DFT results

HSE06+D3(BJ) gives C6N6O3 (space group #14) (at a pressure of 6 GPa) a min. optical phonon freq. at Γ (imag. as negative) of 34.43 1/cm.